Computed values

hybrid DFT (HSE06) gives a native O interstitial adjacent to a native O interstitial (Oᵢ–Oᵢ) in alpha-quartz SiO₂ [P3₂21, #154] (defect charge -1, electron spin 1/2, point symmetry ~C1) a spin population summed over all O atoms of 1.00 electrons and a spin population summed over all Si atoms of 0.00 electrons.
r²SCAN on HSE06 geometries predicts that a Ti atom occupying a Zr lattice site (Ti_{Zr}) in monoclinic ZrO₂ [P2₁/c, #14] (charge state -2, total spin 1, approximate point group C1) has a spin population summed over all O atoms of 0.28 electrons, a spin population summed over all Ti atoms of 1.46 electrons and a spin population summed over all Zr atoms of 0.26 electrons.
PBEsol on HSE06 geometries predicts that a Se atom occupying an O lattice site (Se_{O}) in ZnO (defect charge +1, electron spin 1/2, point symmetry ~C1) has a spin population summed over all O atoms of 0.54 electrons, a spin population summed over all Se atoms of 0.27 electrons and a spin population summed over all Zn atoms of 0.19 electrons.